Calculated properties

Compound & Theory & d$_{TS}$(ad–O), shortest, lowest-barrier hop [Å] & Height h at the TS of the most favorable hop, above the top atom of the clean surface [Å] & Bader partial charge at the lowest-barrier hop's transition state [e] & Magnitude of the adatom's Hirshfeld spin moment at the transition state of the lowest-barrier hop [μ_B] \\
\hline
a single Na adatom on bare monoclinic ZrO2(-111) & r2SCAN+rVV10 & 2.43 & 1.61 & 0.65 & 0.37 \\
single Hf adatom on clean MgO(100) & r2SCAN+rVV10 & 2.45 & 2.15 & 0.04 & 1.62 \\